At the MS1 level, MgTiRhAl (space group F-43m) shows a volume of 15.2 Å³/atom. At the LDA level, Ca2PtGaO6 (space group R-3) shows a volume of 10.9 Å³/atom.